Computed values

1. BaSr2AlO (Pmmm), neutral Sr vacancy, 30-atom cell, from the pure elements: DFT-LDA formation energy E_f 1.53 eV
2. Sr2ScO3F (P4/nmm), neutral Sr vacancy (5-fold site), 28-atom cell, from the pure elements: DFT (PBEsol) formation energy E_f 8.49 eV
3. NbMoN2 (Pmma), neutral N vacancy (next to 2 Mo and 4 Nb), 32-atom cell, from the pure elements: PET-OMAD-S (machine-learned potential) formation energy E_f 2.79 eV
4. Pd2Ni2AgIn5 (P3m1), neutral In vacancy (site 4 of 5), 30-atom cell, from the pure elements: MACE-MPA-0 (machine-learned potential) formation energy E_f 1.53 eV
5. Al9CuMo2 (P312, No. 149), neutral antisite copper on the molybdenum sublattice (next to 12 Al), pure-element reservoirs, 36-atom supercell: DFT (PBEsol) formation energy E_f 1.42 eV
6. Cr2Ti3Si3 (P63/mcm, No. 193), neutral silicon-site vacancy, pure-element reservoirs, 32-atom supercell: MACE-MPA-0 (machine-learned potential) formation energy E_f 3.33 eV
7. RhPtAl2 (Cmmm), neutral Rh-on-Pt antisite, 32-atom cell, from the pure elements: r2SCAN meta-GGA formation energy E_f -0.25 eV
8. Hf4SSe6Te (P3m1, No. 156), neutral hafnium-site vacancy (site 2 of 4), pure-element reservoirs, 36-atom supercell: r2SCAN+D3(BJ) formation energy E_f 8.39 eV
9. Co2Te2ClBr (Pmm2), neutral Te-on-Co antisite (next to 2 Br and 4 Te), 24-atom cell, from the pure elements: DFT-LDA (remark: doubtful: it includes the strain energy of another functional's geometry) formation energy E_f 0.83 eV
10. SnSiGe2 (Pmc21, No. 26), neutral antisite silicon on the tin sublattice (site 2 of 2), pure-element reservoirs, 32-atom supercell: MACE-MPA-0 (machine-learned potential) formation energy E_f -0.03 eV
11. Ca3Au4Zn7 (P-1), neutral Zn vacancy (next to 4 Au, 4 Ca and 3 Zn), 28-atom cell, from the pure elements: PET-MAD-S 1.6 (machine-learned potential) formation energy E_f 0.65 eV
12. Ga3BP4 (Amm2), neutral B interstitial, 32-atom cell, from the pure elements: PBEsol+D3 (remark: doubtful: it includes the strain energy of another functional's geometry) formation energy E_f 1.44 eV
13. Zn2CdSe3 (I-4m2, No. 119), neutral selenium-site vacancy (next to 2 Cd and 2 Zn), pure-element reservoirs, 30-atom supercell: r2SCAN meta-GGA formation energy E_f 2.89 eV
14. TaOCl2Br (C2/m, No. 12), neutral oxygen-site vacancy, pure-element reservoirs, 30-atom supercell: MACE-MPA-0+D3(BJ) (machine-learned potential) formation energy E_f 5.11 eV
15. Ca3TlN (Pm-3m), neutral Ca-on-Tl antisite, 40-atom cell, from the pure elements: optB88-vdW (remark: doubtful: it includes the strain energy of another functional's geometry) formation energy E_f 1.63 eV
16. Ge7S2Se3Te2 (Cm, No. 8), neutral sulfur-site vacancy (site 2 of 2), pure-element reservoirs, 42-atom supercell: PET-MAD-S 1.6 (machine-learned potential) formation energy E_f 1.66 eV
17. PbCdRb2 (Cmcm, No. 63), neutral rubidium self-interstitial, pure-element reservoirs, 32-atom supercell: PET-OMat-S+D3(BJ) (machine-learned potential) formation energy E_f 0.86 eV
18. ZnPd2Zr3 (P4mm, No. 99), neutral palladium-site vacancy (14-fold site), pure-element reservoirs, 24-atom supercell: r2SCAN meta-GGA formation energy E_f 2.16 eV
19. Zn2CdSTe2 (C222, No. 21), neutral zinc-site vacancy, pure-element reservoirs, 24-atom supercell: r2SCAN+D4 formation energy E_f 2.04 eV
20. Pt2Ca2Ge (Fdd2, No. 43), neutral antisite germanium on the platinum sublattice, pure-element reservoirs, 30-atom supercell: HSE06 hybrid DFT (remark: doubtful: it includes the strain energy of another functional's geometry) formation energy E_f 1.75 eV
21. ZnCuPd3 (Cmcm, No. 63), neutral palladium-site vacancy (site 2 of 3), pure-element reservoirs, 30-atom supercell: DFT (PBEsol) formation energy E_f 1.48 eV
22. Cr2Ba3S6 (R-3c, No. 167), neutral barium-site vacancy, pure-element reservoirs, 44-atom supercell: r2SCAN+rVV10 (remark: not the ground state; doubtful: it includes the strain energy of another functional's geometry) formation energy E_f 6.60 eV
23. Mo3TiC2N2 (P3m1, No. 156), neutral hydrogen interstitial, pure-element reservoirs, 32-atom supercell: r2SCAN meta-GGA formation energy E_f -0.10 eV
24. Cu3AuBa2As4 (P-4m2, No. 115), neutral arsenic-site vacancy (site 2 of 3), pure-element reservoirs, 40-atom supercell: r2SCAN-L (remark: doubtful: it includes the strain energy of another functional's geometry) formation energy E_f 0.68 eV
25. In2Cu2SiS6 (Cc, No. 9), neutral antisite indium on the silicon sublattice, pure-element reservoirs, 44-atom supercell: HSE06 hybrid DFT (remark: doubtful: it includes the strain energy of another functional's geometry) formation energy E_f 2.88 eV
26. Zr4InN2 (Cmcm), neutral Zr vacancy (3-fold site), 28-atom cell, from the pure elements: HSE06 hybrid DFT (remark: doubtful: it includes the strain energy of another functional's geometry) formation energy E_f 2.33 eV
27. NbTi2HfN4 (P4mm, No. 99), neutral titanium-site vacancy (site 1 of 2), pure-element reservoirs, 32-atom supercell: optPBE-vdW (remark: doubtful: it includes the strain energy of another functional's geometry) formation energy E_f 2.55 eV
28. InPd3Ba2 (R-3m, No. 166), neutral indium-site vacancy, pure-element reservoirs, 24-atom supercell: r2SCAN meta-GGA formation energy E_f 1.52 eV
29. Al3Ag2Sr (P6/mmm, No. 191), neutral xenon interstitial, pure-element reservoirs, 36-atom supercell: SOGGA11 (remark: doubtful: it includes the strain energy of another functional's geometry) formation energy E_f 7.25 eV
30. RhAg2In (P4/mmm), neutral Ag vacancy, 32-atom cell, from the pure elements: vdW-DF (remark: doubtful: it includes the strain energy of another functional's geometry) formation energy E_f 0.09 eV
31. In6NP4As (R3, No. 146), neutral indium-site vacancy (site 4 of 4), pure-element reservoirs, 24-atom supercell: DFT (PBEsol) formation energy E_f 4.03 eV
32. AuKSe2 (P4/mbm, No. 127), neutral selenium-site vacancy, pure-element reservoirs, 32-atom supercell: PET-OMat-S (machine-learned potential) formation energy E_f 1.36 eV